[HSE06 on r²SCAN+rVV10 geometries] zb-GaN:Zn,Hf with Zn on 16.7% and Hf on 16.7% of cation sites, zero external stress, random alloy modelled by one Ga32Zn8Hf8N48 SQS (remark: not checked against measurements): energy relative to the wurtzite phase = 17.0 meV per formula unit